Sr$_2$Ag$_4$ZnAl$_3$ (P$\bar{4}$m2) / DFT (r2SCAN) / energy of formation: -0.23 eV per atom
Na$_3$ZnIn$_3$Cl$_8$ (R$\bar{3}$m) / r²SCAN+rVV10 / energy of formation: -1.49 eV per atom
Sc$_4$AgZnAl$_2$ (R$\bar{3}$m) / DFT (r2SCAN) / energy of formation: -0.41 eV per atom
La$_3$Ni$_4$Zn$_2$ (C2/m) / DFT (r2SCAN) / energy of formation: -0.34 eV per atom
BiZnInS$_4$ (Imma) / DFT (r2SCAN) / energy of formation: -0.64 eV per atom
CuCm$_2$O$_4$ (I4/mmm) / DFT (r2SCAN) / energy of formation: -2.73 eV per atom
Lu$_4$Zr$_3$O$_{12}$ (P$\bar{1}$) / DFT (r2SCAN) / energy of formation: -3.82 eV per atom
Co$_2$Pd (I4/mmm) / DFT (r2SCAN) / energy of formation: 0.05 eV per atom
Mg3ZnGa2 (Ibam) / DFT (r2SCAN) / energy of formation: -0.10 eV per atom
Sr$_2$Pt$_3$CuSb$_4$ (P$\bar{4}$m2) / DFT (r2SCAN) / energy of formation: -0.78 eV per atom
Pt$_3$BBi (C2/m) / DFT (r2SCAN) / energy of formation: -0.21 eV per atom
RbMnSe$_2$ (I$\bar{4}$m2) / r²SCAN+rVV10 / energy of formation: -0.97 eV per atom